First-principles data

| Compound | Case | Theory | Remark | Result |
|---|---|---|---|---|
| gaseous SiMe⁻ | anion of: methylsilicon | ωB97M-V//ωB97X-D3(BJ) | - | ground-state spin multiplicity (2S + 1) 3 |
| gaseous MnF3 | name: manganese trifluoride | ωB97M-V//ωB97X-D3(BJ) | not checked against measurements | IP_ad 11.92 eV; vertical electron affinity EA_v 2.34 eV; AEA 3.49 eV; first VDE of the corresponding monoanion 4.76 eV |
| H₂O₂ + Ge(OH)₃(SnH₃) reaction yielding H₂O + Ge(OH)₃(OSnH₃) in water | undissociated molecules at 1 mol/L in pure water, no explicit solvent | PBE0-D3(BJ)/SMD//B3LYP-D4 | checked against only a few measurements | Δ_rG(25 °C) -337.8 kJ/mol |
| gaseous 4-methylamino-3-penten-2-one (Hacnac) | O atom (bonded to C; accepting an H bond from N), isolated molecule | PBEsol ΔSCF on r²SCAN+rVV10 geometries | - | O 1s BE (vs. E_vac, one-point calibration to experiment) 536.19 eV; O 1s binding energy shift relative to O bonded to 2 H in gas-phase H₂O -3.71 eV |
| gaseous MoI3 | name: molybdenum triiodide | ωB97M-V//ωB97X-D3(BJ) | - | Mo 4d contribution to the orbital from which the electron is removed in vertical ionisation 60 %; I 5p contribution to the orbital from which the electron is removed in vertical ionisation 39 %; root-mean-square (RMS) radius of the orbital from which the electron is removed in vertical ionization 1.9 Å |
| the gas-phase dissociative electron attachment e⁻ + SiMe2Et → SiMeEt⁻ + CH3 | - | ωB97M-V//ωB97X-D3(BJ) | not checked against measurements | E_th (thermochemical, 0 K) 2.19 eV |
| wurtzite GaN doped with 50% Sc on the cation sites | (0001) film at +1% biaxial strain, one quasi-random Ga24Sc24N48 cell | r²SCAN+rVV10 | - | average Z*_Born(Ga) for directions perpendicular to c 2.78 e; mean Born effective charge of gallium parallel to the c axis 2.88 e; average Z*_Born(Sc) for directions perpendicular to c 3.06 e; mean Born effective charge of scandium parallel to the c axis 3.39 e; average Z*_Born(N) for directions perpendicular to c -2.92 e; mean Born effective charge of nitrogen parallel to the c axis -3.14 e |
| a-InGaZnO (In:Ga:Zn = 1:1:4) | Zn atom (bonded to 3 O; to 4 O without the defect; 1.73 Å from the defect) at an O vacancy (charge 0; the missing O was bonded to 1 Ga and 2 Zn; nearest metals Ga at 1.5 Å, Zn at 1.7 Å, Zn at 1.7 Å, Zn at 3.4 Å and Zn at 3.4 Å) | LAK on r²SCAN geometries | such values missed their lab check; a learned potential made the glass | ⁶⁷Zn quadrupolar coupling constant C_Q 14.4 MHz |
| gaseous RhCl(OH)⁺ | cation of: chloro(hydroxo)rhodium | ωB97M-V//ωB97X-D3(BJ) | - | ground-state spin multiplicity (2S + 1) 3 |
| an isolated pair of neutral Sc and Sn atoms | lowest electronic state found, head-on collision, by centre-of-mass energy | scalar-relativistic CCSD(T) | not checked against measurements | apsis of the collision at 1000 eV 0.606 Å; apsis of the collision at 3000 eV 0.4157 Å |
| gas-phase reaction CHCCHCCCHCHO → CHCCHCCCHCO + H | - | ωB97M-V//PBE0-D3(BJ) | not checked against measurements | molar reaction enthalpy at 298 K 299.4 kJ/mol |
| Sr-site-substituted SrTiO₃ in the perovskite structure (1 Ba per 4 f.u.) | (001) film clamped to the lattice of SrMoO3, space group Pmm2 | PBEsol | not checked against measurements; for one orientation of the dopants; its symmetry isn't settled | lowest non-acoustic phonon frequency at the gamma point (20-atom cell, LO-TO splitting omitted) 19 cm^-1; highest Γ-point optical phonon frequency (20-atom cell, without LO-TO splitting) 809 cm^-1 |
| SiHF-Si + HF₂⁻ reaction in water (Si–Si cleavage, (100)-like edge of the H-capped Si10 cage) | 3 further explicit waters, etchant at 1 mol/L, associative path | ωB97M-V/SMD//B3LYP-D4 | this method missed its lab check; no saddle was found, so a constrained structure stands in for it | E_el(TS1, Si-F formation) − E_el(separated reactants) -16.5 kJ/mol |
| gaseous BMe2(OEt) | name: ethoxydimethylborane | ωB97M-V without VV10//ωB97X-D3(BJ) | - | μ 1.36 D |
| pair of neutral O and As atoms in vacuum | lowest electronic state found, relative to the separate atoms | scalar-relativistic Hartree-Fock | not checked against measurements | pair interaction energy at an interatomic distance of 0.45 Å 736.4 eV; pair interaction energy at an interatomic distance of 0.5 Å 538.7 eV; pair interaction energy at an interatomic distance of 0.6 Å 307.3 eV; pair interaction energy at an interatomic distance of 0.7 Å 186.4 eV; pair interaction energy at an interatomic distance of 0.8 Å 114.2 eV; pair interaction energy at an interatomic distance of 0.9 Å 66.44 eV |
| Ge (germanium) | Li(Ge) center, charge -1, 2 unpaired electrons, no free-carrier scattering, 1e20 defects/cm³ | r²SCAN + T-matrix and Boltzmann transport | this method missed its lab check on dopants that give free carriers; leaves out scattering by the defect's spin or reorientation; rough, as its electronic state depends on the k-points; rough, as an atom is too loosely held to be harmonic | mean rate of pure mass-difference scattering of phonons by defects at 0.5 THz 0.0086 ns⁻¹; mean rate of pure mass-difference scattering of phonons by defects at 1 THz 0.14 ns⁻¹; mean rate of pure mass-difference scattering of phonons by defects at 1.5 THz 0.77 ns⁻¹; mean rate of pure mass-difference scattering of phonons by defects at 2 THz 4.4 ns⁻¹; mean rate of pure mass-difference scattering of phonons by defects at 3 THz 29 ns⁻¹; mean rate of pure mass-difference scattering of phonons by defects at 4 THz 45 ns⁻¹ |